Ba2HgIrN [No. 123] was studied in MACE-MPA-0 (machine-learned potential), where its E$_f$ equals -0.5 eV atom⁻¹. Within vdW-DF-cx, CsPdO6Br [P312] (+1.5% biaxial strain in the (11-20) plane) is found to have an energy relative to the unstrained structure of 2.119 meV atom⁻¹ and an average in-plane normal stress (+ tensile, − compressive) of 1.394 GPa.